Calculated properties

HSE06 hybrid DFT predicts that vacancy-assisted diffusion of substitutional yttrium on hafnium sites in monoclinic HfO2 (q=-5) (remark: The guest and the vacancy have formal charges of one sign, so they may repel, and be kept together only by the definition) has a migration energy (E_m) parallel to [0 0 1] of 2.67 eV and an energy of the highest saddle point for an impurity jump of 2.37 eV.

HSE06 hybrid DFT gives sulfur-site chlorine in S2Sr3Te (Immm, orthorhombic) an E(0/+) - E_VBM of 2.61 eV and an E_CBM - E(0/+) of 0.04 eV.

r²SCAN+rVV10 predicts that AlBaCu (P4/nmm, tetragonal) has a magnetic moment of 0.11 μ_B/atom.

r²SCAN on a learned potential's paths predicts that O migration by the vacancy mechanism in In6IrO12 (R-3) (charge: -2, path: the easiest) has an activation barrier for hopping of 1.02 eV.

r2SCAN meta-GGA predicts that the (010) surface of CaAgGe2O6 (C2/c) (ending in 2 O over Ag) has a perpendicular relaxation of the outermost oxygen atoms away from the slab's central plane of -0.09 Å.

r2SCAN meta-GGA gives the AsF4KO(001) surface (P21/c, monoclinic) (top layer 2 F, then KF) a surface energy per unit area of 0.14 J/m².

r2SCAN meta-GGA gives Ti on Si's site next to interstitial O in 4H-SiC (P63mc) a pairing energy (Ti_{Si}^× + O_{i}^• -> (Ti_{Si}–O_{i})^•, positive if bound) of 0.89 eV, a pairing energy (Ti_{Si}^× + O_{i}^× -> (Ti_{Si}–O_{i})^×, positive if bound) of 1.14 eV and a pairing energy (Ti_{Si}^× + O_{i}′′ -> (Ti_{Si}–O_{i})′′, positive if bound) of 1.01 eV.

r2SCAN meta-GGA gives the InS6Sm3(110) surface (Pnnm, orthorhombic) (top layer InS2 (out of In2S2), then S, from the bulk band edges) (remark: 4f levels left out) a conduction band minimum below the vacuum level of 5.02 eV.

r²SCAN with HSE06 band edges predicts that interstitial P in In3AlP4 (P-43m) has an E(+/3+) - E_VBM of 0.08 eV, an E_CBM - E(+/3+) of 1.92 eV, an E(0/+) - E_VBM of 1.09 eV, an E_CBM - E(0/+) of 0.91 eV, an E(-/0) - E_VBM of 1.48 eV and an E_CBM - E(-/0) of 0.52 eV.

r²SCAN+rVV10 with HSE06 band edges predicts that a gallium self-interstitial in defect chalcopyrite Ga2Te4Zn has an E(+/3+) - E_VBM of 0.68 eV, an E_CBM - E(+/3+) of 1.12 eV, an E(-/+) - E_VBM of 1.56 eV and an E_CBM - E(-/+) of 0.24 eV.

r²SCAN with HSE06 band edges predicts that a cadmium antisite on the mercury site in CdHg2S4Zn (I-42m, tetragonal) (in the growth that favours it most) has an E_form (E_F at midgap) of -0.06 eV.

r2SCAN meta-GGA gives the La2Ni2Y3(010) surface (C2/m, monoclinic) (top layer La2Ni2Y3, then La2Ni2Y3) a mean in-plane tensile surface stress of 1.3 N/m.